$\mathrm{V_{Se}}$–$\mathrm{V_{Se}}$ in sphalerite zinc(II) selenide (charge +2, atom: Se with 4 Zn at 2.38 to 2.53 Å, 4.0 Å from the defect) was studied in PBEsol ΔSCF on r2SCAN geometries (remark: such values missed their lab check, which had only other elements), where its binding-energy shift of the Se 3d photoemission peak from its position in the defect-free material equals 0.85 eV.
Within r2SCAN on HSE06 geometries, C on O's site next to Si on Hf's site in HfZrO4 (Pc) (polar orthorhombic phase, Hf and Zr in alternate (001) planes, charge -1, spin 1/2, on the O site with 2 Hf and 2 Zr at a mean 2.19 Å, about C1 symmetry, nucleus: Zr with 6 O at 2.04 to 2.28 Å and 1 C at 2.33 Å, 2.33 Å from the atom with the most spin) (remark: this charge is never the stable one; the isotropic part is numerically unsure by about 3 MHz; the isotropic part lacks core polarization; in a test radical the isotropic part was over 25% off the all-electron value) is found to have an isotropic component of the ⁹¹Zr hyperfine tensor of -26.7 MHz.
Within ωB97M-V/SMD//B3LYP-D4, the reaction HCl + Si(OH)$_3$(OIn(OH)$_2$(H$_2$O)) → Si(OH)$_4$ + InCl(OH)$_2$(H$_2$O) in aqueous solution (undissociated molecules at 1 mol/L in pure water, no explicit solvent) (remark: checked against only a few measurements) is found to have a Gibbs free energy of reaction at 25 °C of -77.6 kJ/mol and a reaction energy (electronic, no ZPE or thermal corrections) of -67.2 kJ/mol.
V_In at the P core of the 90° Shockley partial dislocation in cubic indium(III) phosphide (No. 216) (Burgers vector 1/6⟨112⟩, line along ⟨110⟩, glide plane (111), core structure: glide set, with the double-period reconstruction, one defect per 16.7 Å of line) was studied in HSE06 on r2SCAN geometries (remark: not checked against measurements; includes the potential of a charged line, which depends on the cell; a neighbour fills the vacancy at the core or in the bulk), where its core-site defect level (-1/-3) above bulk E$_v$ equals 1.18 eV.
The reaction GeH4(g) → GeH3* + H* (dissociative adsorption) at the two atoms of one dimer (bare Si and bare Si) on otherwise H-covered 3C-SiC(001)-2×1 (1.52 nm² cell) was studied in r2SCAN+rVV10, where its ZPE contribution to the surface reaction barrier E$_a$, referenced to the adsorbed reactant equals -0.03 eV, its ZPE contribution to the saddle-point energy relative to the separated reactants equals 0.02 eV, its ΔE$_{ZPE}$ of adsorption, prior to reaction equals 0.06 eV and its ZPE correction to the reaction energy, separated reactants → product equals 0.10 eV.
An N atom (bonded to 2 C, and to Hf of the surface) of intact adsorbed pyridine on hydroxylated monoclinic HfO2(001), with 7.6 bridging OH per nm² (coverage 0.95 per nm²) was studied in r2SCAN on r2SCAN+rVV10 geometries, where its ground-state Bader charge of N equals -1.35 e, its final-state Bader charge of N, including the core-hole charge equals -1.21 e and its Bader electron gain ΔN of the adsorbate in response to core ionization (overestimates the transferred charge) equals 0.15.
Within r2SCAN+rVV10, the reaction Ta-N + H2 → Ta-H + H-N of one molecule with one Ta-N bond in amorphous Ta3N5 (at one 2.2 Å bond picked for a low transition state, with the attacked Ta bonded to 6 N, and the leaving N to 4 Ta at angles of 96°, 98° and 160° to the bond) (remark: this method missed its lab check on reaction energies; a learned potential made the glass; other bonds change too; the search is unsure in glasses with a metal; the attacked bond doesn't fully break) is found to have a reaction energy ΔE referenced to the isolated molecule and the bare glass, negative if favorable of -0.09 eV.
Within HSE06 on r2SCAN+rVV10 geometries, monoclinic (P21/c) ZrO$_2$ where Sc occupies 6.25% of the cation sites and H occupies 3.12% of the anion sites (stress-free, one quasi-random Zr30Sc2O62H2 cell) (remark: not checked against measurements) is found to have a calculated band-gap energy (counting any defect levels) of 5.33 eV.
Within HSE06 on r2SCAN geometries, an O atom (bonded to 4 Zn; 3.87 Å from the defect) at interstitial H (charge +1; as a hydroxyl; nearest metals Zn at 2.4 Å, Zn at 2.4 Å, Zn at 2.6 Å, In at 2.6 Å and In at 2.9 Å) in amorphous indium-zinc oxide (1:3 In:Zn) (remark: such values missed their lab check; a learned potential made the glass; the sign means little, as η is near 1) is found to have a C_Q (e²qQ/h) of ¹⁷O of 2.67 MHz.
Within r2SCAN ΔSCF on HSE06 geometries, a Si atom (bonded to 2 O at 1.58 to 1.66 Å and 2 N at 1.72 to 1.87 Å; 2.5 Å from the defect's centre; 1.4 Å into the amorphous Si2N2O from the interface) at a Si dangling bond (backed by two N and one O) (charge +1; 3.6 Å into the amorphous Si2N2O from the interface) in a stack of Si$_2$N$_2$O/Si(001) stack (remark: atoms' shifts narrowly missed their lab check; one small model of the interface; the frozen core made Si's shifts 12% too large in test molecules; includes this model's interface dipole) is found to have a binding-energy shift of the Si 2p photoemission line from its mean position in the defect-free Si interior of 4.40 eV.
Within PBEsol on HSE06 geometries, $\mathrm{C_{O}}$–$\mathrm{Y_{Zr}}$ in monoclinic zirconium oxide (No. 14) (charge +2, spin 1/2, on the O site with 3 Zr at a mean 2.09 Å, about C1 symmetry, nucleus: Zr with 6 O at 2.04 to 2.32 Å and 1 C at 2.54 Å, 2.54 Å from the atom with the most spin) (remark: the sign means little, as η is near 1) is found to have a ⁹¹Zr quadrupole coupling constant C$_Q$ of 38.8 MHz.
A Si atom (in Cl5Si2; bonded to 2 Cl and Si, and to O of the surface) of reacted Si2Cl6 (split into Cl5Si2 (on O) and Cl (on Zn)) on hydroxylated (0001) slab of wurtzite ZnO (bridging OH: 5.6 nm⁻²) (coverage 0.92 per nm²) was studied in r2SCAN+rVV10 (remark: the slab has an unscreened polarization field; other products may be lower), where its smallest bond length d(Si–Cl) equals 2.05 angstrom, its d$_{max}$(Si–Cl) equals 2.08 angstrom, its length of the Si–Si bond equals 2.34 angstrom, its adsorbate–substrate bond distance d(Si–O) equals 1.57 angstrom and its height z (z = 0 at the top heavy atom of the adsorbate-free surface) equals 2.0 angstrom.
A surface N atom (bonded to H and Si, and to Al of the adsorbate; 0.1 Å below the adsorbate-free surface's top heavy atom) beside the adsorbed product of the step N-H* + AlMe2(OiPr) → N-AlMe(OiPr)* + CH4 on α-cristobalite SiO$_2$(101) with a surface NH$_2$ density of 4.9 nm⁻² (coverage 0.61 per nm²) was studied in PBEsol ΔSCF on r2SCAN+rVV10 geometries (remark: its lab check passed, but had no case like this; one of several forms of this termination; the surface is metastable, as it has a lower form; the product may have lower forms), where its binding energy E$_b$ of the nitrogen 1s level with respect to the vacuum level of the surface without adsorbates (calibrated to one measured line) equals 401.66 eV.
Al(N(CH3)2)2Cl adsorbed on Al-terminated Ni2Al3(10-11) was studied in r2SCAN+rVV10//rev-vdW-DF2 (remark: the same calculation in rev-vdW-DF2 missed its lab check on binding energies), where its ΔG of adsorption at 200 °C and a pressure of 10 Pa, harmonic adsorbate model equals -1.97 eV, its ΔG of adsorption at 300 °C and a pressure of 10 Pa, harmonic adsorbate model equals -1.65 eV and its ΔG of adsorption at 400 °C and a pressure of 10 Pa, harmonic adsorbate model equals -1.33 eV.
An ordered monolayer of the phosphonic acid C18H39O3P (R-PO(OH)2 → RPO3H* + H*, R = octadecyl, H* on a surface anion) on bare tetragonal SrTiO3(001), TiO2-ended was studied in rev-vdW-DF2 (remark: this kind of calculation missed its lab check), where its grafting density giving the lowest per-molecule energy (of 2.2, 3.3 and 4.95) equals 3.30 molecules/nm².
A Zn atom (bonded to 5 O at 1.94 to 2.25 Å) in amorphous indium-zinc oxide (5:1 In:Zn) (defect-free, quenched sample 5) was studied in r2SCAN meta-GGA (remark: such values missed their lab check; a learned potential made the glass), where its nuclear quadrupole coupling constant C_Q of ⁶⁷Zn equals -21.0 MHz and its quadrupolar asymmetry parameter η$_Q$ equals 0.29.